Computed values

Crystal; Space group; Theory; Remark; Maximum zone-center phonon frequency (no LO-TO splitting) [cm^-1]
Lu3 O4 S3 Sc1; Amm2; GGA-PBEsol; without LO-TO splitting; 574